Simulation summary

Zr4AuAs in P4/mcc, No. 124, (101) face, thickness t = 4.2 Å
functional: DFT-LDA
work function: 3.51 eV

W3Mo4 in C2/m, No. 12, (110) face, thickness t = 4.3 Å
functional: r2SCAN meta-GGA
work function: 4.33 eV

Mg2Sc3Ni2 in Cmmm, No. 65, (110) face, thickness t = 7.2 Å
functional: HSE06 hybrid DFT
work function: 3.60 eV

Ca3Cu2O5 in Immm, No. 71, (010) face, thickness t = 3.8 Å
functional: DFT (PBEsol)
work function: 4.18 eV

RuCu, (11-20)-oriented film, about 8 Å thick, with cobalt in place of the outermost ruthenium
functional: DFT (PBEsol)
work function: 4.53 eV

GeSi3C3Sn in Amm2, No. 38, (010) face, thickness t = 6.9 Å
functional: r2SCAN meta-GGA
work function: 4.82 eV

Ru3B in Cmcm, No. 63, (110) face, thickness t = 13.3 Å
functional: N12
work function: 4.14 eV

MoAl in Fd-3m, No. 227, (001) face, thickness t = 4.6 Å
functional: TM
work function: 4.04 eV

Rh4Co in R-3m, No. 166, (11-20) face, thickness t = 6.6 Å
functional: r2SCAN meta-GGA
work function: 4.39 eV

Ta2Si in Pnma, (100) surface, 13.4 Å film
functional: DFT-LDA
work function: 4.02 eV

Hf2VN3 in P-3m1, No. 164, (10-10) face, thickness t = 8.1 Å
functional: HSE06 hybrid DFT
remark: doubtful
work function: 3.64 eV

LaIrAl3 in I4mm, (100) surface, 4.3 Å film
functional: r2SCAN+D3(BJ)
work function: 3.01 eV

ThAu2In in Fm-3m, (110) surface, 5.0 Å film
functional: r2SCAN+SOC
work function: 3.84 eV

beta-uranium disilicide, (11-20) face, thickness t = 8.0 Å
functional: HSE06 hybrid DFT
remark: doubtful
work function: 3.77 eV
expt.: USi2 (phase not stated): work function 3 eV (thermionic emission)

Ti2W in P21/m, No. 11, (010) face, thickness t = 8.9 Å
functional: r2SCAN meta-GGA
work function: 4.37 eV

Hf4CuZn in P4/mcc, No. 124, (101) face, thickness t = 5.9 Å
functional: DFT (PBEsol)
work function: 3.82 eV

Ta4IrCo in P4/mcc, No. 124, (101) face, thickness t = 9.8 Å
functional: HISS
work function: 4.55 eV

AuCu2Sn3 in P-3m1, No. 164, (10-10) face, thickness t = 3.6 Å
functional: HSE12s
work function: 4.46 eV

TaFePt2 in I4/mmm, No. 139, (100) face, thickness t = 3.8 Å
functional: DFT (PBEsol)
work function: 4.89 eV

Co3Al4 in R-3m, No. 166, (10-11) face, thickness t = 3.4 Å
functional: HSE06 hybrid DFT
remark: doubtful
work function: 3.85 eV

NiIn6Bi2 in P-62m, No. 189, (10-10) face, thickness t = 13.8 Å
functional: r2SCAN+rVV10
work function: 4.29 eV

In3AsSb2 in Cmc21, (010) surface, 9.3 Å film
functional: WC
work function: 4.26 eV

CrV2MoN4 in P3m1, No. 156, (11-20) face, thickness t = 6.8 Å
functional: BEEF-vdW
work function: 4.23 eV

Y2Mo2Ge2C, (100)-oriented film, around 9 Å in thickness, indices relative to the ordered structure's axes, outermost Mo exchanged for Cr
functional: BEEF-vdW
work function: 3.78 eV

Ti3Ru2Pt in P4/mmm, No. 123, (110) face, thickness t = 6.6 Å
functional: r2SCAN+SOC
work function: 4.46 eV

CoGa2 in Fddd, No. 70, (010) face, thickness t = 6.5 Å
functional: r2SCAN meta-GGA
work function: 4.66 eV

Sc2ZrZn, (110)-oriented film, around 9 Å in thickness, indices relative to the ordered structure's axes, outermost Sc exchanged for Al
functional: DFT-LDA
work function: 3.92 eV

BaPd2Al in Pmmn, No. 59, (100) face, thickness t = 6.5 Å
functional: DFT (PBEsol)
work function: 3.27 eV

Hf2Zr3C5 in C2/m, No. 12, (100) face, thickness t = 9.5 Å
functional: HSE06 hybrid DFT
work function: 3.49 eV

Ti2Sn in Cmcm, No. 63, (001) face, thickness t = 8.9 Å
functional: BEEF-vdW
work function: 4.32 eV

RhAuCuZn in F-43m, No. 216, (110) face, thickness t = 8.5 Å
functional: HSE12s
remark: doubtful
work function: 4.71 eV

AmP in Fm-3m, (110) surface, 8.0 Å film
functional: HSE06 hybrid DFT
work function: 3.23 eV